Simulation summary

HISS gives a regular Ge-O bond near the GeO2/Ge(001) interface (1.4 Å into the amorphous GeO2 from interface 1, total charge 0, reaction: Ge-O + H2 → Ge-H + H-O) (remark: one path at one site in one model; may include a change elsewhere in the stack; not checked against measurements) a forward barrier of 1.66 eV, a reverse barrier of 1.97 eV and a reaction energy (final less initial state) of -0.30 eV.
r2SCAN meta-GGA gives the •Si≡Si3 defect near the HfSiO4/Si(001) interface (0.6 Å into the Si from interface 1, the upper (001) face of Si against HfSiO4, total charge 0, reaction: Si-H + H′2 → Si-H′ + HH′) (remark: one path at one site in one model; the same calculation in HSE06 missed its lab check) a forward barrier of 1.60 eV, a reverse barrier of 1.60 eV and a reaction energy (final less initial state) of 0.00 eV.
r2SCAN meta-GGA gives a Si dangling bond (backed by three Si, a centre of the Pb family) near the interface of (001) silicon with a SiO2 overlayer (0.9 Å into the Si from interface 1, total charge -1, reaction: Si-H + H in a bond of the channel → bare Si + H2) (remark: one path at one site in one model; the bonds that change differ from those named; the reactants have a lower arrangement; the same calculation in HSE06 missed its lab check) a forward barrier of 0.31 eV and a reaction energy (final less initial state) of -0.21 eV.
HSE06 hybrid DFT gives the •Si≡Si3 defect near the HfO2/Si(001) interface (0.7 Å into the Si from interface 2, the lower (001) face of Si against HfO2, total charge 0, reaction: Si-H + H2O → Si-OH + H2) (remark: one path at one site in one model; an end point may not be fully relaxed; more than one step, with one saddle converged; not checked against measurements) a forward barrier of 0.74 eV.
HSE06 hybrid DFT gives a regular In-O bond near the interface of Al2O3 on cation-terminated In0.5Ga0.5As(001) (0.5 Å into the amorphous Al2O3 from interface 1, the upper cation-terminated (001) face of In0.5Ga0.5As against Al2O3, total charge 0, reaction: among the atoms of In-O + HF, a step that breaks In-O and F-H and forms O-H) (remark: one path at one site in one model; a more direct path may be much lower; not checked against measurements) a forward barrier of 0.04 eV and a reverse barrier of 1.14 eV.
HSE06 hybrid DFT predicts that a near-interface Si-O bond (regular, non-defective) in the SiO2/Si0.75Ge0.25(001) stack, Si0.75Ge0.25 strained to Si (0.8 Å into the amorphous SiO2 from interface 1, total charge 0, reaction: Si-O + NH3 → Si-NH2 + H-O) (remark: one path at one site in one model; the bonds that change differ from those named; may include a change elsewhere in the stack; not checked against measurements) has a forward barrier of 2.47 eV, a reverse barrier of 0.41 eV and a reaction energy (final less initial state) of 2.06 eV.
HSE06 hybrid DFT predicts that a Si dangling bond (backed by two N and one O) near the interface of Si4O5N2 on Si(001) (1.9 Å into the amorphous Si4O5N2 from interface 1, total charge 0, reaction: Si• + H2S → Si-SH + H) (remark: one path at one site in one model; not checked against measurements) has a forward barrier of 0.64 eV, a reverse barrier of 0.03 eV and a reaction energy (final less initial state) of 0.61 eV.
r²SCAN+rVV10 predicts that a normal Hf-O bond near the interface of a-HfO2 on a WS2 monolayer (2.2 Å into the amorphous HfO2 from interface 1, total charge 0, reaction: Hf-O + HF → Hf-F + H-O) (remark: one path at one site in one model; the start was held apart, and is no minimum; a doubtful saddle; no saddle lies above both ends; not checked against measurements) has a forward barrier of 0.00 eV.
HSE06 hybrid DFT gives a vacant O site near the boundary between a nitrided SiO2 film and the polar faces of the 4H polytype of SiC (2.1 Å into the amorphous SiO2 from interface 1, the Si face, (0001), of 4H-SiC against nitrided SiO2, total charge 0, reaction: Si-Si + HF → Si-F + H-Si) (remark: one path at one site in one model; an end point may not be fully relaxed; not checked against measurements) a forward barrier of 0.98 eV, a reverse barrier of 3.32 eV and a reaction energy (final less initial state) of -2.34 eV.
HISS gives a Si dangling bond (backed by two N and one O) near the interface of Si2N2O on Si(001) (3.4 Å into the amorphous Si2N2O from interface 2, total charge 0, reaction: Si• + HF → Si-F + H) (remark: one path at one site in one model; the released atom ends up bonded, not free; an end point may not be fully relaxed; more than one step, with one saddle converged; the path dips below its start; the reactants have a lower arrangement; not checked against measurements) a forward barrier of 1.34 eV.
RPBE gives an interfacial As dangling bond (two Ga and one As back-bond) in Al2O3 on As-terminated GaAs(001) (1.2 Å into the GaAs from interface 1, the upper As-terminated (001) face of GaAs against Al2O3, total charge 0, reaction: among the atoms of As• + HCl, a step that breaks Cl-H and forms As-H) (remark: one path at one site in one model; a more direct path may be much lower; not checked against measurements) a forward barrier of 0.04 eV and a reverse barrier of 1.55 eV.
HISS predicts that an O dangling bond (backed by two Hf) near the interface of amorphous HfO2 on monolayer MoS2 (1.5 Å into the amorphous HfO2 from interface 2, total charge 0, reaction: O-H + H′2 → O-H′ + HH′) (remark: one path at one site in one model; may include a change elsewhere in the stack; not checked against measurements) has a forward barrier of 2.13 eV, a reverse barrier of 1.85 eV and a reaction energy (final less initial state) of 0.28 eV.
HISS predicts that a regular Ga–O bond near the Al2O3/Al0.25Ga0.75N(0001) interface (0.1 Å into the amorphous Al2O3 from interface 1, the Ga face, (0001), of Al0.25Ga0.75N against Al2O3, total charge 0, reaction: Ga-O + H2 → Ga-H + H-O) (remark: one path at one site in one model; not checked against measurements) has a forward barrier of 0.83 eV, a reverse barrier of 0.47 eV and a reaction energy (final less initial state) of 0.36 eV.
r2SCAN meta-GGA predicts that near-interface regular Zn–O bond, a-Al2O3 on a-In3GaZn2O8 (0.6 Å into the amorphous In3GaZn2O8 from interface 2, total charge 0, reaction: Zn-O + H2 → Zn-H + H-O) (remark: one path at one site in one model; may include a change elsewhere in the stack; the top is that of the reactants' approach, before the bond breaks; the reactants have a lower arrangement; not checked against measurements) has a forward barrier of 0.14 eV.
HSE06 hybrid DFT gives an In dangling-bond defect (2 As + 2 O backbonds) at the Al2O3/InAs(001) interface with In termination (1.0 Å into the InAs from interface 1, the upper cation-terminated (001) face of InAs against Al2O3, total charge +1, reaction: In-H + H in a bond of the channel → bare In + H2) (remark: one path at one site in one model; the bonds that change differ from those named; not checked against measurements) a forward barrier of 0.66 eV, a reverse barrier of 1.64 eV and a reaction energy (final less initial state) of -0.97 eV.